DFT results

Crystal	Space group	System	experimental value	Theory	Remark	Result
ZnGaInO₄	P2/m, monoclinic	N interstitial defect, ordered cation arrangement, net magnetization 0 μB (q = +5), 1 μB (q = +4)	-	r²SCAN	one charge is never the lowest (negative U); an unsure charge correction; one charge would lose its carrier to a band; this method missed its lab check	(4+/5+) transition level above the valence band -0.69 eV; (4+/5+) transition level below the conduction band 2.48 eV
OH at the Se site of a free-standing CdI2-type (1T) ZrSe₂ monolayer	-	-	-	r2SCAN+rVV10 with spin–orbit coupling	such values missed their lab check	(-/+) transition level above the valence band 0.53 eV; (-/+) transition level below the conduction band 0.16 eV; (+1/-1) charge transition level relative to the vacuum level -5.30 eV
trigonal YOF	-	N interstitial defect	-	G₀W₀@r2SCAN + r2SCAN relaxation energies	a lower state may be missing; an unsure finite-size correction; the carriers may be the host's own; a charge may not be stable; the host's gap may be too narrow; not converged with the cell's size; not checked against measurements	(2+/3+) triple donor level above the valence band 1.07 eV
α-GeSe	Pnma	interstitial C	-	DD-RSH-CAM	a charge may not be stable; a lower state may be missing; this method missed its lab check	(+/2+) double donor level above the valence band 0.26 eV; (+/2+) double donor level below the conduction band 1.03 eV
monoclinic HfO₂	-	Br at the O position, 3-coordinate O site, mean O–Hf bond length 2.08 Å, spin-only moments 1 μB (charge +2) and 0 μB (charge +1)	-	DD-r2SCAN	it has rearranged away from the named sites; one charge is never the lowest (negative U)	(+/2+) double donor level above the valence band 1.07 eV; (+/2+) double donor level below the conduction band 5.51 eV
sapphire (Al₂O₃)	-	Ge at the Al position	-	G₀W₀@r2SCAN + r2SCAN relaxation energies	a charge may not be stable; an unsure finite-size correction; the host's gap may be too narrow; not converged with the cell's size; not checked against measurements	(3-/2-) triple acceptor level above the valence band 8.70 eV
ZrHfO₄	P2₁, monoclinic	Cr at the Zr position, ordered phase of the alloy	-	r2SCAN with HSE06 band edges	a charge may not be stable; less sure for a partly filled d or f shell; the host's gap may be too narrow; this method missed its lab check	(2-/-) double acceptor level above the valence band 4.43 eV; (2-/-) double acceptor level below the conduction band 1.27 eV
β-Ga₂O₃	C2/m, monoclinic	Ni at the Ga position, most stable geometry for each charge state	-	DD-r2SCAN	not checked against measurements	(0/+) donor level above the valence band 1.40 eV; pressure dependence of the (+1/0) level above EV, d(ET − EV)/dP 19 meV/GPa; rate of change with pressure of EC − ET for the (+1/0) level 26 meV/GPa
beta-Si₃N₄	-	Ge–vacancy complex (Ge_Si–V_N), at the N site with 3 Si neighbors (average distance 1.74 Å), spin moment 0 μB in the -1 charge state and 1 μB in the -2 charge state, with the -1 charge state in a metastable structure	-	DD-r2SCAN	-	(2-/-) double acceptor level above the valence band 5.25 eV; (2-/-) double acceptor level below the conduction band 1.70 eV
single Ti-for-S substitution at an inner site of unsupported monolayer TiS₃	-	-	-	dielectric-dependent range-separated hybrid r2SCAN	a shallow level, mostly set by the cell's size; depends on the cell's size; the same atoms are lower as another defect; such values missed their lab check	(0/+) donor level above the valence band 0.91 eV; donor ionization energy (0/+) 0.60 eV; (+1/0) charge transition level relative to the vacuum level -5.12 eV
B-Ta₂O₅	-	P at the O position, 8f Wyckoff site, 2 Ta neighbours, mean distance 1.92 Å	-	DD-RSH-CAM	this method missed its lab check	(3+/5+) transition level above the valence band 3.93 eV; (3+/5+) transition level below the conduction band 1.72 eV; (-/3+) transition level above the valence band 4.52 eV; (-/3+) transition level below the conduction band 1.13 eV
a vacancy of Pt in free-standing monolayer 1T-PtSe2	-	-	-	HSE	an unsure charge correction; such values missed their lab check	(2-/-) double acceptor level above the valence band 2.36 eV; (2-/-) double acceptor level below the conduction band -0.38 eV; (-1/-2) charge transition level relative to the vacuum level -3.77 eV
Cu atom dissolved interstitially in amorphous Al₂SiO₅	-	energetically preferred site of each cell, arithmetic mean over cells	-	PBEsol on r2SCAN geometries	not checked against measurements; a learned potential made the glass	(+/2+) double donor level above the valence band 0.28 eV; (-/+) transition level above the valence band 3.02 eV
ZrO2	P42/nmc	Pb on Zr's site	-	r2SCAN with HSE06 band edges	spin-orbit coupling matters here, and is left out; the host's gap may be too narrow; the carriers probably lie mostly on the host's atoms	(2-/0) transition level above the valence band 3.07 eV; (2-/0) transition level below the conduction band 2.64 eV
Al atom dissolved interstitially in amorphous TeO₂	-	energetically preferred site of each cell, arithmetic mean over cells	-	PBEsol on r2SCAN geometries	not checked against measurements; a learned potential made the glass; a charge between them is left out, as it didn't stay on the guest	(+/3+) transition level above the valence band 1.60 eV
diamond cubic Si	Fd-3m	Te on Si's site, net spin 1 μB at charge +1 and 0 μB at charge 0	Si (Fd-3m): defect level below the conduction band = 198.8 meV (for Te, donor, optical ionisation energy)	DD-r2SCAN	-	(0/+) donor level above the valence band 0.97 eV; donor ionization energy (0/+) 0.18 eV
2H-MoSe₂	-	N interstitial defect	-	r2SCAN+rVV10 with HSE06 band edges	not converged with the cell's size; a lower state may be missing	(0/+) donor level above the valence band 0.22 eV; donor ionization energy (0/+) 1.17 eV
Si2ON2	Cmc21	interstitial Ni	-	r2SCAN with HSE06 band edges	a lower state may be missing; less sure for a partly filled d or f shell; a charge may not be stable; the host's gap may be too narrow	acceptor ionization energy (-/0) 4.88 eV; (-/0) acceptor level below the conduction band 1.74 eV; (2-/-) double acceptor level above the valence band 5.11 eV; (2-/-) double acceptor level below the conduction band 1.50 eV
SH substituting for Te in freestanding monolayer 2H-MoTe₂	-	-	-	r2SCAN+rVV10 with spin–orbit coupling	such values missed their lab check	(0/+) donor level above the valence band 0.58 eV; donor ionization energy (0/+) 0.46 eV; (+1/0) charge transition level relative to the vacuum level -4.36 eV; acceptor ionization energy (-/0) 1.15 eV; (-/0) acceptor level below the conduction band -0.11 eV; (0/-1) charge transition level relative to the vacuum level -3.80 eV
a-In-Zn-O (In:Zn = 5:1) containing an O_i defect	-	where the defect of charge 0 is a peroxide species, each O coordinated to Zn and In, the first at 1.95 and 2.36 Å, the second at 2.12 and 2.15 Å, respectively	-	HSE	a learned potential made the glass; not checked against measurements, and a related check on crystals missed; one site in one model	(2-/0) transition level above the valence band 1.61 eV
BN	F-43m	C on B's site	-	G₀W₀@r2SCAN + r2SCAN relaxation energies	a charge may not be stable; the host's gap may be too narrow; not converged with the cell's size; not checked against measurements	acceptor ionization energy (-/0) 5.47 eV
NH on P's site in free-standing monolayer phosphorene	-	-	-	HSE	a charge is only barely stable; such values missed their lab check	(0/+) donor level above the valence band 0.02 eV; donor ionization energy (0/+) 1.57 eV; (+1/0) charge transition level relative to the vacuum level -5.43 eV
rutile TiO₂	-	Pt interstitial defect	-	G₀W₀@r2SCAN + r2SCAN relaxation energies	a lower state may be missing; spin-orbit coupling matters here, and is left out; less sure for a partly filled d or f shell; the host's gap is unsure; not converged with the cell's size; not checked against measurements	(2+/4+) transition level above the valence band 2.18 eV
added Rh atom in a-SiN:H (H content 20 at.%)	-	energetically preferred site of each cell, arithmetic mean over cells	-	PBEsol on r2SCAN geometries	not checked against measurements; the glass is a bond-switching model	(-/+) transition level above the valence band 1.66 eV
alpha-GeTe	R3m	Cr on Ge's site	-	DD-RSH-CAM	spin-orbit coupling matters here, and is left out; less sure for a partly filled d or f shell; a charge may not be stable; this method missed its lab check	acceptor ionization energy (-/0) 0.52 eV; (-/0) acceptor level below the conduction band 0.02 eV
zinc-blende GaP	-	W at the Ga position, total magnetic moment 2 μB for q = +1 and 1 μB for q = 0	-	r²SCAN	this method missed its lab check	(0/+) donor level above the valence band 0.82 eV; donor ionization energy (0/+) 1.03 eV
a-In-Ga-O (In:Ga = 1:2) containing an O_i defect	-	at a site where it relaxes in charge state 0 to a peroxide ion, with O–Ga bonds of 1.88 and 2.12 Å on one O and 2.00 and 2.01 Å on the other	-	HSE	a learned potential made the glass; not checked against measurements, and a related check on crystals missed; one site in one model; includes a lasting rearrangement of the glass	(2-/0) transition level above the valence band 1.52 eV
rutile GeO₂	P4₂/mnm, tetragonal	Mg interstitial defect	-	r2SCAN with HSE06 band edges + a hydrogenic model with r2SCAN's band mass	a lower state may be missing; the host's gap may be too narrow	(+/2+) double donor level above the valence band 3.67 eV; (+/2+) double donor level below the conduction band 0.09 eV; (0/+) donor level above the valence band 3.73 eV; donor ionization energy (0/+) 0.02 eV
2H-MoS₂	-	C at the Mo position	-	r2SCAN+rVV10 with HSE06 band edges	a charge may not be stable	(2-/-) double acceptor level above the valence band 1.18 eV; (2-/-) double acceptor level below the conduction band 0.30 eV
3C-SiC	F-43m	interstitial B	-	r2SCAN with HSE06 band edges + a hydrogenic model with r2SCAN's band mass	a lower state may be missing	(0/+) donor level above the valence band 2.19 eV; donor ionization energy (0/+) 0.04 eV
Cu2O	Pn-3m	As on Cu's site	-	HSE	spin-orbit coupling matters here, and is left out	(0/+) donor level above the valence band 0.40 eV; donor ionization energy (0/+) 1.63 eV; acceptor ionization energy (-/0) 1.53 eV; (-/0) acceptor level below the conduction band 0.50 eV
wurtzite ZnO	P63mc	Pb on Zn's site	-	r2SCAN with HSE06 band edges	spin-orbit coupling matters here, and is left out; the host's gap may be too narrow	(+/2+) double donor level above the valence band 0.99 eV; (+/2+) double donor level below the conduction band 1.55 eV; (0/+) donor level above the valence band 1.48 eV; donor ionization energy (0/+) 1.07 eV